First-principles data

Crystal  Symmetry  Case  Theory  Surface energy per unit area [J m⁻²]
tetragonal EuRhSi3  I4mm  (100) surface, 8.3 Å film  MACE-MPA-0 (machine-learned potential)  1.02
Ga4AlP4As  I-4m2  (100) surface, 3.9 Å film  HSE  0.64